DFT results

a-InGaZnO4 at a low density of 5.24 g/cm³, O atom (bonded to 3 In and 1 Ga; 3.19 Å from the defect) at an O vacancy (charge 0; the missing O was bonded to 1 In, 1 Ga and 1 Zn; nearest metals Zn at 1.6 Å, Ga at 1.8 Å, In at 2.5 Å, Zn at 2.6 Å and In at 3.1 Å) | LAK on r2SCAN geometries (remark: such values missed their lab check; a learned potential made the glass) | NQCC C_Q for ¹⁷O -3.73 MHz